Simulation summary

HSEsol gives Ba2CoZnO2S2 [P3m1] (+1.2% biaxial strain in the (0001) plane) a net magnetic moment of 0.4 μB per atom.